Within AMSET (on r²SCAN's bands), AlIn3Cu4Se8 (space group P1) is found to have a mobility of electrons in the cell of 2338.8 cm²/(V s) and a mobility of holes in the cell of 45.4 cm²/(V s). Within AMSET (on r²SCAN's bands), TeS7 (space group P21/c) (light: 450, lifetime: 1, gap: HSE06, bands: semilocal, shift: -0.08) (remark: with an input set by hand) is found to have a mobility of electrons in the cell of 34.7 cm²/(V s) and a mobility of holes in the cell of 15.2 cm²/(V s). Al4SbAs3 (space group P-43m) (light: 638, lifetime: 1, gap: HSE06, bands: semilocal) was studied in AMSET (on r²SCAN's bands), where its mobility of electrons in the cell equals 1013.9 cm²/(V s) and its mobility of holes in the cell equals 217.0 cm²/(V s). chalcopyrite MgGeP2 (light: 450, lifetime: 1, gap: HSE06, bands: semilocal) was studied in AMSET (on r²SCAN's bands), where its mobility of electrons in the cell equals 329.9 cm²/(V s) and its mobility of holes in the cell equals 256.6 cm²/(V s). Within AMSET (on r²SCAN's bands), SbI2Cl (space group P-1) (light: 405, lifetime: 1, gap: HSE06, bands: semilocal) is found to have a mobility of electrons in the cell of 5.7 cm²/(V s) and a mobility of holes in the cell of 4.1 cm²/(V s). Within AMSET (on r²SCAN's bands), ordered Mg0.5Hg0.5Te (space group I-42d) (light: sun, lifetime: 1, gap: HSE06, bands: semilocal) is found to have a mobility of electrons in the cell of 231.5 cm²/(V s) and a mobility of holes in the cell of 22.4 cm²/(V s).